First-principles data

- gallium zinc oxide (amorphous, 1 Ga per 1 Zn), Zn atom (bonded to 4 O at 1.93 to 2.05 Å), undefected host, quenched structure no. 6: r2SCAN (remark: such values missed their lab check; a learned potential made the glass) C_Q (e²qQ/h) of ⁶⁷Zn 18.9 MHz, quadrupole asymmetry parameter η 0.40
- indium zinc oxide (amorphous, 1 In per 3 Zn), Zn atom (bonded to 4 O; 3.20 Å from the defect) at interstitial H (charge -1; as H on metal; nearest metals In at 1.8 Å, Zn at 2.5 Å, Zn at 2.6 Å, Zn at 2.7 Å and Zn at 3.2 Å): LAK on r2SCAN geometries (remark: such values missed their lab check; a learned potential made the glass; usually not the lowest form at this charge) C_Q (e²qQ/h) of ⁶⁷Zn 19.6 MHz
- indium zinc oxide (amorphous, 2 In per 1 Zn), Zn atom (bonded to 4 O; 3.71 Å from the defect) at an O vacancy (charge +2; the missing O was bonded to 3 In and 1 Zn; nearest metals In at 2.3 Å, Zn at 2.4 Å, In at 2.7 Å, In at 2.8 Å and In at 3.0 Å): HSE06 on r2SCAN geometries (remark: such values missed their lab check; a learned potential made the glass; includes a lasting rearrangement of the glass) C_Q (e²qQ/h) of ⁶⁷Zn 20.9 MHz
- gallium zinc oxide (amorphous, 1 Ga per 5 Zn), Zn atom (bonded to 4 O; 3.46 Å from the defect) at an O vacancy (charge +2; the missing O was bonded to 1 Ga and 3 Zn; nearest metals Zn at 1.8 Å, Zn at 2.1 Å, Zn at 2.3 Å, Ga at 2.5 Å and Zn at 3.2 Å): LAK on r2SCAN geometries (remark: such values missed their lab check; a learned potential made the glass) C_Q (e²qQ/h) of ⁶⁷Zn 23.1 MHz
- gallium zinc oxide (amorphous, 1 Ga per 2 Zn), Zn atom (bonded to 4 O; 3.29 Å from the defect) at interstitial H (charge -1; as a hydroxyl; nearest metals Zn at 2.4 Å, Zn at 2.4 Å, Ga at 2.5 Å, Zn at 2.9 Å and Zn at 3.1 Å): r2SCAN (remark: such values missed their lab check; a learned potential made the glass; metals trap two of the electrons, and in HSE06 such forms are almost never as stable as charge +1; includes a lasting rearrangement of the glass) C_Q (e²qQ/h) of ⁶⁷Zn 18.4 MHz, quadrupole asymmetry parameter η 0.12
- a-InGaZnO4 (cooling rate 270 K/ps), Zn atom (bonded to 4 O; 3.18 Å from the defect) at interstitial H (charge +1; as a hydroxyl; nearest metals Zn at 2.3 Å, Zn at 2.6 Å, In at 2.7 Å, Ga at 2.7 Å and Zn at 2.7 Å): HSE06 on r2SCAN geometries (remark: such values missed their lab check; a learned potential made the glass) C_Q (e²qQ/h) of ⁶⁷Zn 26.4 MHz
- indium zinc oxide (amorphous, 1 In per 5 Zn), Zn atom (bonded to 3 O; to 4 O without the defect; 3.09 Å from the defect) at interstitial H (charge -1; as H on metal; nearest metals Zn at 1.6 Å, Zn at 1.9 Å, Zn at 2.1 Å, Zn at 3.0 Å and Zn at 3.1 Å): HSE06 on r2SCAN geometries (remark: such values missed their lab check; a learned potential made the glass; usually not the lowest form at this charge) C_Q (e²qQ/h) of ⁶⁷Zn 55.1 MHz
- indium zinc oxide (amorphous, 1 In per 2 Zn), Zn atom (bonded to 4 O; 3.44 Å from the defect) at an O vacancy with one H 2.9 Å away (charge -1; as H on metal; the missing O was bonded to 4 Zn; the metals nearest to the vacant site are Zn at 1.5 Å, Zn at 1.6 Å, Zn at 1.8 Å, Zn at 2.3 Å and Zn at 3.2 Å): HSE06 on r2SCAN geometries (remark: such values missed their lab check; a learned potential made the glass; it may ionize in a larger cell; metals trap two of the electrons, and in HSE06 such forms are almost never as stable as charge +1) C_Q (e²qQ/h) of ⁶⁷Zn -6.4 MHz
- a-In–Ga–Zn–O with cation ratio In:Ga:Zn = 2:1:3, Zn atom (bonded to 4 O; 3.55 Å from the defect) at interstitial H (charge -1; as a hydroxyl; nearest metals Zn at 2.5 Å, In at 2.7 Å, Zn at 2.7 Å, Zn at 2.8 Å and In at 3.1 Å): r2SCAN (remark: such values missed their lab check; a learned potential made the glass; metals trap two of the electrons, and in HSE06 such forms are almost never as stable as charge +1; includes a lasting rearrangement of the glass) C_Q (e²qQ/h) of ⁶⁷Zn 13.5 MHz, quadrupole asymmetry parameter η 0.42
- gallium zinc oxide (amorphous, 5 Ga per 1 Zn), Zn atom (bonded to 5 O; 3.17 Å from the defect) at an O vacancy holding one H (charge -1; as H on metal; the missing O was bonded to 3 Ga; nearest metals Ga at 1.6 Å, Ga at 2.1 Å, Ga at 2.2 Å, Zn at 3.2 Å and Ga at 3.6 Å): HSE06 on r2SCAN geometries (remark: such values missed their lab check; a learned potential made the glass; metals trap two of the electrons) C_Q (e²qQ/h) of ⁶⁷Zn 27.1 MHz
- a-In–Ga–Zn–O with cation ratio In:Ga:Zn = 1:2:1, Zn atom (bonded to 5 O; 2.80 Å from the defect) at interstitial H (charge +1; as a hydroxyl; nearest metals Ga at 2.4 Å, Ga at 2.8 Å, Ga at 2.8 Å, Zn at 2.8 Å and Ga at 2.9 Å): LAK on r2SCAN geometries (remark: such values missed their lab check; a learned potential made the glass; includes a lasting rearrangement of the glass; the sign means little, as η is near 1) C_Q (e²qQ/h) of ⁶⁷Zn 7.5 MHz
- indium zinc oxide (amorphous, 1 In per 1 Zn), Zn atom (neighbours O at 2.08, 2.09, 2.10 and 2.20 Å; H at 1.70 Å; nearest metal Zn at 2.82 Å; 1.7 Å from the defect) at interstitial H (charge -1; as H on metal; nearest metals Zn at 1.7 Å, Zn at 1.8 Å, Zn at 2.8 Å, Zn at 3.1 Å and In at 3.5 Å): HSE06 on r2SCAN geometries (remark: such values missed their lab check; a learned potential made the glass; usually not the lowest form at this charge) C_Q (e²qQ/h) of ⁶⁷Zn 9.4 MHz, quadrupole asymmetry parameter η 0.47
- a-In–Ga–Zn–O with cation ratio In:Ga:Zn = 1:3:6, Zn atom (bonded to 3 O; to 4 O without the defect; 3.86 Å from the defect) at an O vacancy holding one H (charge +1; as H on metal; the missing O was bonded to 1 Ga and 3 Zn; nearest metals Zn at 1.7 Å, Zn at 2.1 Å, Ga at 2.7 Å, Zn at 2.7 Å and Ga at 3.5 Å): r2SCAN (remark: such values missed their lab check; a learned potential made the glass) C_Q (e²qQ/h) of ⁶⁷Zn 48.7 MHz, quadrupole asymmetry parameter η 0.18